Zr2WMoS8 (No. 6) / GFN1-xTB (tight binding) (remark: doubtful: it relaxed to a cell whose proportions differ from the given one's by over 8%) / computed direct band gap: 0.242 eV
AlGaPAs (Pmc21), +1.2% shear strain between [001] and [010] / GGA-PBEsol / mh* (harmonic average over directions): 0.268 m₀ / E_strained − E_unstrained: 0.342 meV/atom / shear stress σs: 0.425 GPa
Pb8Se7Te (No. 12), (100) plane strained biaxially by +2%, remaining dimensions unchanged / r²SCAN / E_strained − E_unstrained: 7.862 meV/atom / average in-plane stress (σxx + σyy)/2 (tensile > 0): 2.050 GPa
CsSb2 (Fd-3m) / r²SCAN / cell volume per atom: 35 A^3/atom
ZrTa3Si2 (No. 26), (001) plane strained biaxially by +3%, remaining dimensions unchanged / optB88-vdW / DOS within ~0.4 eV of EF: 0.633 states/eV per atom
SiC (carborundum) (No. 187) / LDA (remark: doubtful: it includes the strain energy of another functional's geometry) / relative energy E_rel (reference: P3m1 structure): 1273 meV/atom
HfTiS4, 2D form, biaxial in-plane strain ε = +1% / GGA-PBE / E_strained − E_unstrained: 1.676 meV/atom / mean in-plane stress (σxx + σyy)/2 (negative in compression): 0.914 N/m
hcp elemental thallium / LDA / lowest optical phonon frequency at Γ (imaginary shown as negative): 33.37 1/cm
berlinite AlPO4 (P3121), -1% biaxial strain in the (0001) plane / GGA-PBE (remark: doubtful) / mh* (harmonic average over directions): 3.983 m₀
TiO2 (P6222), -1% biaxial strain in the (10-10) plane / GGA-PBE / computed band gap: 3.4 eV [expt.: unstrained TiO2 (anatase, I41/amd): band gap 3.2 eV (bulk value)]
In8PAs7 (R3) / PET-OMat-S+D3(BJ) (machine-learned potential) / single-crystal elastic constant C44: 25.99 GPa / Poisson's ratio from the Hill-averaged bulk and shear moduli: 0.299 / empirical Vickers hardness estimate: 3.831 GPa / longitudinal wave velocity of the polycrystalline aggregate: 3.836 km s⁻¹ / S-wave velocity of the polycrystalline material: 2.055 km s⁻¹ / ΘD (elastic): 232.3 K
InGaN2 (No. 166), under 8 GPa / MACE-MPA-0 (machine-learned potential) / lowest optical phonon frequency at Γ (imaginary shown as negative): 121.6 1/cm
KCuVN2 (P-4m2), -2% uniaxial strain along [110] / GGA-PBEsol / cell volume per atom: 15 A^3/atom
HfZrTi2O8 (No. 119), lattice fixed to that of HfZrSi2O8 / LDA / computed band gap: 3.8 eV
Tl6WO6 (No. 148) / GGA-PBE / mh* (harmonic average over directions): 0.623 m₀
PrZnPO (R-3m) / GGA-PBEsol / E_form: -1.9 eV per atom
TiNbCu6 (No. 25) / r²SCAN / DOS within ~0.2 eV of EF: 0.480 states/eV per atom
VS (vanadium(II) sulfide) (No. 63), lattice fixed to that of VSe / r²SCAN / largest on-site spin moment: 2.432 μ_B
CuO2 (copper dioxide) (No. 63), under 5 GPa / LDA / DOS within ~0.2 eV of EF: 0.846 states/eV per atom
SnGeSe2 (Cmc21), +0.8% biaxial strain in the (100) plane / HSE06@PBE / computed direct band gap: 0.423 eV
tetragonal zircon BiVO4 (I41/amd), +1.2% uniaxial strain along [110] / GLLB-SC / computed band gap: 3.9 eV
WS3 (tungsten(VI) sulfide) (No. 113) / LDA / computed direct band gap: 0.972 eV
PbCaFeBiO6 (No. 216) / MACE-MPA-0 (machine-learned potential) / cell volume per atom: 14 A^3/atom
Ta2O5 (ditantalum pentoxide) (No. 59) / GGA-PBEsol / a-axis length: 3.845 Å / lattice constant b: 13.02 Å / unit-cell parameter c: 3.867 Å / mass per unit volume: 7.584 g cm⁻³ / mean nearest-neighbour distance: 1.931 Å / min. Ta–1NN distance: 1.903 Å [expt.: Ta2O5 (phase not stated): density 8.2 g/cm³ (given as specific gravity)]